DFT results

- a-InGaZnO₄ model prepared by cooling at 3 K/ps, Zn atom (bonded to 4 O at 1.91 to 2.02 Å), melt-quench model no. 2, without defects: r2SCAN (remark: such values missed their lab check; a learned potential made the glass) ⁶⁷Zn NMR quadrupolar coupling parameter C_Q -19.5 MHz, quadrupolar asymmetry parameter η_Q 0.59
- amorphous In-Ga-Zn-O (In:Ga:Zn = 2:1:2), Zn atom (with a share of the trapped electrons; neighbours O at 1.94, 2.00 and 2.04 Å; nearest metal Zn at 2.46 Å; 4.22 Å from the defect) at interstitial H (charge -1; as a hydroxyl; nearest metals Ga at 2.4 Å, Zn at 2.4 Å, Zn at 2.6 Å, Zn at 2.7 Å and Zn at 2.9 Å): HSE06 on r2SCAN geometries (remark: such values missed their lab check; a learned potential made the glass; metals trap two of the electrons, and in HSE06 such forms are almost never as stable as charge +1; includes a lasting rearrangement of the glass) ⁶⁷Zn NMR quadrupolar coupling parameter C_Q -15.3 MHz, quadrupolar asymmetry parameter η_Q 0.72
- amorphous Ga-Zn oxide (Ga:Zn = 1:5), Zn atom (bonded to 4 O at 1.93 to 2.05 Å), defect-free, quenched sample 1: HSE06 on r2SCAN geometries (remark: such values missed their lab check; a learned potential made the glass) ⁶⁷Zn NMR quadrupolar coupling parameter C_Q 23.6 MHz
- non-crystalline In-Zn oxide of metal composition In:Zn = 1:3, Zn atom (bonded to 4 O; 2.92 Å from the defect) at an O vacancy (charge +2; the missing O was bonded to 2 In and 1 Zn; nearest metals In at 2.3 Å, Zn at 2.3 Å, In at 2.7 Å, Zn at 2.8 Å and Zn at 2.9 Å): r2SCAN (remark: such values missed their lab check; a learned potential made the glass) ⁶⁷Zn NMR quadrupolar coupling parameter C_Q -23.2 MHz, quadrupolar asymmetry parameter η_Q 0.66
- amorphous In-Ga-Zn oxide (In:Ga:Zn = 3:1:2), Zn atom (bonded to 4 O at 1.89 to 2.09 Å), defect-free, quenched sample 1: HSE06 on r2SCAN geometries (remark: such values missed their lab check; a learned potential made the glass) ⁶⁷Zn NMR quadrupolar coupling parameter C_Q 30.0 MHz
- amorphous In-Ga-Zn-O (In:Ga:Zn = 5:1:6), Zn atom (bonded to 3 O; 2.61 Å from the defect) at interstitial H (charge -1; as a hydroxyl; nearest metals In at 2.6 Å, Zn at 2.6 Å, In at 2.7 Å, Zn at 2.7 Å and In at 2.8 Å): r2SCAN (remark: such values missed their lab check; a learned potential made the glass; the structure isn't a minimum in HSE06; it may ionize in a larger cell; metals trap two of the electrons, and in HSE06 such forms are almost never as stable as charge +1) ⁶⁷Zn NMR quadrupolar coupling parameter C_Q 52.7 MHz, quadrupolar asymmetry parameter η_Q 0.19
- amorphous In-Ga-Zn-O (In:Ga:Zn = 2:3:1), Zn atom (bonded to 4 O at 1.85 to 2.10 Å), melt-quench model no. 1, without defects: HSE06 on r2SCAN geometries (remark: such values missed their lab check; a learned potential made the glass) ⁶⁷Zn NMR quadrupolar coupling parameter C_Q -27.7 MHz
- non-crystalline In-Zn oxide of metal composition In:Zn = 1:5, Zn atom (bonded to 4 O at 1.92 to 2.09 Å), melt-quench model no. 2, without defects: LAK on r2SCAN geometries (remark: such values missed their lab check; a learned potential made the glass) ⁶⁷Zn NMR quadrupolar coupling parameter C_Q 28.1 MHz